DFT results

outward diffusion of H at the Ru(10-11) surface, 1.5 H atoms/nm², from its most stable site 2.15 to 4.3 Å deep to that up to 2.15 Å deep, no tunneling | RPBE + harmonic transition-state theory on rescaled rev-vdW-DF2 geometries and vibrations (remark: the same calculation in rev-vdW-DF2 missed its lab check) | log10 of the rate constant in s⁻¹ (200 °C) 7.2 | log10 of the rate constant in s⁻¹ (300 °C) 8.2 | log10 of the rate constant in s⁻¹ (400 °C) 8.9